| crystal | symmetry | case | functional | remark | result |
|---|---|---|---|---|---|
| Si–F bond cleavage in Si(OH)3-F by H3PO4 in aqueous solution | - | associative pathway, 3 additional explicit waters, etchant concentration 1 mol/L | ωB97M-V/SMD//B3LYP-D4 | this method missed its lab check | ΔE‡_elec(gas) contribution to ΔG‡ (25 °C) -100.3 kJ mol⁻¹; implicit-solvent correction to the activation free energy at 25 °C 97.4 kJ mol⁻¹; ΔZPE‡ at 25 °C 10.7 kJ mol⁻¹; thermal enthalpy contribution to the Gibbs free energy of activation at 25 °C -7.3 kJ mol⁻¹; entropic component of the activation free energy (−TΔS, 25 °C) 69.0 kJ mol⁻¹ |
| gas-phase reaction SiH2Cl2 → SiHCl + HCl | - | - | ωB97M-V//PBE0-D3(BJ) | not checked against measurements | Δ‡H at 298 K (one step) 295.3 kJ mol⁻¹; ΔG^‡ for one step at 298 K, 1 bar 289 kJ mol⁻¹; ΔG^‡ for one step at 500 K, 1 bar 285 kJ mol⁻¹; ΔG^‡ for one step at 700 K, 1 bar 281 kJ mol⁻¹ |
| amorphous InGaZnO4 | - | O atom (bonded to 1 In and 3 Zn; 3.30 Å from the defect) at an O vacancy holding one H (charge +1; as H on metal; the missing O was bonded to 1 In and 3 Zn; nearest metals Zn at 1.9 Å, Zn at 2.0 Å, In at 2.0 Å, Zn at 2.8 Å and Zn at 3.3 Å) | HSE06 on r2SCAN geometries | such values missed their lab check; a learned potential made the glass; includes a lasting rearrangement of the glass; the sign means little, as η is near 1 | nuclear quadrupole coupling constant C_Q of ¹⁷O -2.56 MHz |
| bare C54-TiSi2(001) | - | HfCl4 adsorbed on a full inhibitor layer of aniline (bound by aniline → C6H6N* + H*; 4.5 per nm²), 1.57 nm² cell, gas at 10 Pa | transition-state theory on r2SCAN+rVV10 | not checked against measurements; the slab has a lower form; with estimated vibrations | log10 of the equilibrium fractional coverage by the intact molecule at 250 °C, ignoring reactions -10.4 |
| [Pt(OH)3(H2O)]⁻(aq) | - | sq. planar, 2S + 1 = 1 | ωB97M-V/SMD//B3LYP-D4 with 12 explicit outer waters | - | average combined charge of the outer solvating waters in the intrinsic atomic orbital scheme -0.36 e |
| the (40-45)[1-210] symmetric tilt grain boundary in hcp Ru | - | - | LAK + Landauer transport | the same calculation in r2SCAN missed its lab check | specific resistance 0.579 fΩ m²; R̄ 49.3 %; Landauer conductance per unit area 0.8508 ×10¹⁵ S/m² |
| a-In-Zn-O (cation ratio In:Zn = 1:3) | - | Zn atom (bonded to 4 O; 2.24 Å from the defect) at an O vacancy (charge 0; the missing O was bonded to 1 In and 3 Zn; nearest metals Zn at 1.7 Å, In at 1.9 Å, Zn at 1.9 Å, Zn at 2.2 Å and Zn at 3.0 Å) | DFT-r2SCAN | such values missed their lab check; a learned potential made the glass; it may ionize in a larger cell | ⁶⁷Zn C_Q 20.6 MHz; quadrupolar asymmetry parameter ηQ 0.76 |
| bare rutile SnO2(110) | - | reaction SiMe3(NMe2) → SiMe3* + NMe2* (dissociative adsorption), lateral cell area of 1.29 nm² | r2SCAN+rVV10 | sensitive to the slab's thickness | R(Si-O) in the transition-state geometry, new bond 2.09 Å; R(N-Sn) in the transition-state geometry, new bond 2.27 Å; d(Si–N) at the TS (bond cleaved) 2.09 Å; lower bound on ν‡ (imaginary mode, absolute value) 83 cm^-1 |
| a free-standing (101) film of 8 cation layers cut from polar orthorhombic (Pca21) HfO2 | - | polar axis c, with 1 × (Cl⁻ added on the positive face and H⁺ added on the negative face) per 36 Å² cell | r2SCAN+rVV10 | not checked against measurements | ⟨d_bond⟩ in cation layer 7 from the P+ face 2.124 Å; ⟨d_bond⟩ in cation layer 8 from the P+ face 2.065 Å |
| antipolar orthorhombic (Pbca) Hf0.5Zr0.5O2 with Al on 6.25% of the cation sites and compensating vacancies on 1.56% of the O sites | - | stress-free, one quasi-random Hf15Zr15Al2O63 cell | DFT-PBEsol | not checked against measurements | smallest pseudocubic lattice constant 4.993 Å; intermediate pseudocubic lattice constant 5.052 Å; longest pseudocubic axis 5.205 Å |
| Sr–I pair (neutral atoms, isolated) | - | pair energy minus the sum of the isolated-atom energies, lowest state found | scalar-relativistic MP2 | not checked against measurements | pair interaction energy at an interatomic distance of 0.9 Å 392.6 eV; pair interaction energy at an interatomic distance of 1 Å 262.1 eV; pair interaction energy at an interatomic distance of 1.1 Å 180.7 eV; pair interaction energy at an interatomic distance of 1.2 Å 126.2 eV; pair interaction energy at an interatomic distance of 1.3 Å 88.94 eV; pair interaction energy at an interatomic distance of 1.4 Å 63.41 eV |
| CF4 on amorphous SiO2 with 4.1 OH/nm² | - | coverage 0.69 × 10¹⁴ cm⁻², molecular state | HSE06-D3//r2SCAN+rVV10 | the same calculation in r2SCAN+rVV10 missed its lab check; one small patch, and a learned potential made the glass; the surface is metastable, as it has a lower form | E_slab+ads − E_slab − E_ads,free -0.26 eV |
| hafnium zirconate | Pc | Y_Hf, N↑ − N↓ equivalent to 2 μB at q = +1 and 1 μB at q = 0, higher-lying local minimum at q = 0 | DFT-r2SCAN | the same atoms are lower as another defect; one charge would lose its carrier to a band; the host also self-traps holes; such energies were too low in their lab check | vertical hole photoionization energy of the defect in charge state +1 0.73 eV |
| alpha-arsenic(III) telluride | C2/m | Sb_Te, 4i site, CN = 3 (As), mean d = 2.82 Å | r2SCAN+rVV10 with HSE06 band edges | spin-orbit coupling matters here, and is left out; a charge may not be stable; this method missed its lab check | (+1/-1) transition level above the valence band 0.07 eV; (+1/-1) transition level below the conduction band 0.69 eV |
| substitutional Zn on an Al site near the amorphous Al2O3/amorphous InGaZn4O7 interface | - | 0.4 Å from interface 1 in a-InGaZn4O7, coordinated by 5 O | HISS | one site in one model; shallow levels aren't counted | stable charge state at the a-InGaZn4O7 VBM 0.00 e; equilibrium defect charge in the n-type limit, EF = EC of amorphous InGaZn4O7 -1 e |
| gallium(III) phosphide | - | Sn_Ga, net charge +1 per defect, number density 1 x 10^20/cm^3, scattering by free charge carriers excluded | HSE06 (partly with r2SCAN force constants) + T-matrix and Boltzmann transport | the same calculation in r2SCAN missed its lab check on dopants that give free carriers; the defect's scattering is probably a little low | κL (300 K, boundary MFP 20 nm) 7.16 W/mK; κL (300 K, boundary MFP 100 nm) 16.8 W/mK; κL (300 K, boundary MFP 1000 nm) 36.3 W/mK |